{"formula": "GaP, doped with 10^20.7 cm⁻³ Zn, grown at 1000 °C with anion share 0.7 and 10^−1 bar of hydrogen, annealed at 475 °C", "xc": "r2SCAN", "base-10 logarithm of the hole concentration per cm³": 20.66, "log10 of the compensating charge concentration in cm⁻³": 19.23, "supersaturation of the dopant [eV]": 0.269}